Simulation summary

1. Pt₅Ag₃ (Cmmm): r2SCAN+SOC electronic DOS in a window of about ±0.4 eV centered on the Fermi energy 0.811 states/eV per atom